Simulation summary

Within r²SCAN+rVV10, GeH<sub>4</sub> on hydroxylated m-HfO<sub>2</sub>(-111) (2.3 terminal OH, 2.3 bridging OH, 2.3 H<sub>2</sub>O per nm²) (coverage 0.76 per nm², intact) is found to have an E<sub>def</sub>,surf of 0.03 eV, an E<sub>def</sub>(adsorbate) of 0.02 eV, an E<sub>int</sub> between the deformed adsorbate and surface of -0.43 eV, a dispersion component of the adsorption energy from the nonlocal correlation functional of -0.22 eV, a zero-point vibrational energy difference upon adsorption of 0.04 eV and a highest harmonic vibrational frequency of the adsorbate of 2214 1/cm.
AlEt3 adsorbed on Si(100)-(2×1), with one H on each dimer atom (coverage 0.85 per nm², intact) was studied in r²SCAN+rVV10, where its E<sub>def</sub>,surf equals 0.03 eV, its E<sub>def</sub>(adsorbate) equals 0.08 eV, its E<sub>int</sub> between the deformed adsorbate and surface equals -0.78 eV and its dispersion component of the adsorption energy from the nonlocal correlation functional equals -0.43 eV.
Within r²SCAN+rVV10, Cl<sub>2</sub> adsorbed on the hydroxylated (0001) surface of α-Al<sub>2</sub>O<sub>3</sub>, with 15.3 bridging OH groups per nm² (coverage 0.73 per nm², intact) is found to have an E<sub>def</sub>,surf of 0.08 eV, an E<sub>def</sub>(adsorbate) of 0.08 eV, an E<sub>int</sub> between the deformed adsorbate and surface of -0.79 eV, a dispersion component of the adsorption energy from the nonlocal correlation functional of -0.15 eV, a zero-point vibrational energy difference upon adsorption of 0.02 eV and a highest harmonic vibrational frequency of the adsorbate of 416 1/cm.
HF adsorbed on bare α-quartz SiO<sub>2</sub>(0001) with siloxane-bridge termination (coverage 0.70 per nm², intact) was studied in r²SCAN+rVV10, where its E<sub>def</sub>,surf equals 0.02 eV, its E<sub>def</sub>(adsorbate) equals 0.01 eV, its E<sub>int</sub> between the deformed adsorbate and surface equals -0.29 eV, its dispersion component of the adsorption energy from the nonlocal correlation functional equals -0.06 eV, its zero-point vibrational energy difference upon adsorption equals 0.06 eV and its highest harmonic vibrational frequency of the adsorbate equals 3882 1/cm.